Calculated properties

Formula & Space group & Case & Method & Remark & E$_{vac}$ − E$_{CBM}$ [eV] \\
\hline
RbVP$_2$S$_7$(10$\bar{1}$) surface & C2 & P termination above S, from the bulk band edges & HSE06 & - & 3.98 \\
inverse perovskite Ba$_3$GeO(010) surface & Pnma & half a plane of Ba termination above O, from the bulk band edges & HSE06 & - & 1.15 \\
In(SeO$_3$)(OH) & P$\bar{1}$ & (010) facet, 2 O termination above Se, from the bulk band edges & r2SCAN & - & 3.02 \\
ordered MgSn$_{0.5}$Si$_{0.5}$P$_2$(001) surface & I$\bar{4}$ & half a plane of P termination above MgSn, from the bulk band edges & HSE06 & - & 3.68 \\
ordered GeSe$_{0.75}$S$_{0.25}$(110) surface & Pmn2$_1$ & Se termination above Ge, from the bulk band edges & r2SCAN & - & 3.82 \\
MgSnSb$_2$(110) surface & I$\bar{4}$2d & MgSnSb$_2$ termination above MgSnSb$_2$, from the bulk band edges & r2SCAN+rVV10 & - & 4.15 \\
Y$_2$CoF$_8$(11$\bar{1}$) surface & C2/m & F termination above YF, F and F, from the bulk band edges & r2SCAN+U & - & 2.98 \\
Sr2CoSi2O7 & P-421m & (100) surface, ending in O over Sr, from the bulk band edges & r2SCAN+U & - & 2.23 \\
Sr$_3$NF$_3$(210) surface & Pm$\bar{3}$m & Sr$_2$NF termination above SrF$_2$, from the bulk band edges & HSE06 & - & 0.42 \\
defect chalcopyrite ZnGa$_2$Se$_4$(102) surface & - & ZnGa$_2$Se$_3$ termination above Se, from the bulk band edges & r2SCAN & - & 4.22 \\
Sr$_3$AlN$_3$(100) surface & P2$_1$/c & 2 Sr termination above N, from the bulk band edges & r2SCAN & The ionisation energy lies outside the usual range, so it may be wrong & -0.55 \\
Al$_2$Te$_2$Se(110) surface & Imm2 & Te termination above Al, from the bulk band edges & r2SCAN+rVV10 & - & 3.72 \\
effenbergerite (BaCuSi$_4$O$_{10}$) & - & (001) facet, half a plane of Ba termination above CuO$_4$, from the bulk band edges & HSE06 & - & 0.38 \\
InPO$_4$·2H$_2$O(11$\bar{1}$) surface & P2$_1$/c & half a plane of H termination above H (out of O$_2$H), 2 O (out of O$_2$H), half a plane of H and 3 O, from the bulk band edges & r2SCAN & - & 3.13 \\
ScIn(AsO$_4$)$_2$(110) surface & I$\bar{4}$m2 & 2 O termination above ScAs, from the bulk band edges & r2SCAN & - & 5.01 \\
LiReO$_4$(001) surface & P$\bar{1}$ & 3 O termination above Li, from the bulk band edges & HSE06 & - & 3.67 \\
CH$_5$B$_9$Br$_5$Cs(001) surface & P4/nmm & half a plane of Cs termination above Br, from the bulk band edges & HSE06 & - & 1.19 \\
Ca$_2$MnO$_4$(101) surface & I4$_1$/acd & O termination above CaO and Mn, from the bulk band edges & r2SCAN+U & - & 4.42 \\
MgVF$_6$(011) surface & P$\bar{1}$ & F termination above 2 F, from the bulk band edges & HSE06 & - & 6.16 \\
cubic Rb$_2$TiF$_6$(331) surface & Fm$\bar{3}$m & 2 F termination above RbF, from the bulk band edges & HSE06 & - & 2.83 \\
Ag2GaAlTe4 & I-4 & (101) surface, ending in Ag over Te, Ag, Te and Ga, from the bulk band edges & r2SCAN+rVV10 & - & 3.93 \\
alpha-Tb$_2$Si$_2$O$_7$(01$\bar{1}$) surface & - & 3 O termination above O, from the bulk band edges & r2SCAN & 4f levels left out & 2.25 \\
DyAl3Cl12 & P3112 & (10-12) surface, ending in Cl over Cl and 2 Cl, from the bulk band edges & HSE06 & 4f levels left out & 3.16 \\
Nb$_3$O$_5$(112) surface & Cc & 5 O termination above 6 Nb, from the bulk band edges & r2SCAN & - & 4.05 \\